- ZrSi4C5 (P3m1, #156): SevenNet-0 (machine-learned potential) (remark: without LO-TO splitting) ω_max(Γ) 854 cm^-1
- RuCuAl6 (Cmmm, #65): PBEsol frequency of the lowest Γ-point optical mode (negative values denote imaginary frequencies) 70.05 cm^-1, λ 0.515, electron mean free path at 300 K 7.786 nm
- TaCuAl2 (P4/mmm, #123), using the TaCuGa2 cell parameters: PBEsol theoretical energy band gap 0.00 eV
- HfTiSi2 (Amm2, #38): r²SCAN λ 0.161, electron mean free path at 300 K 16.24 nm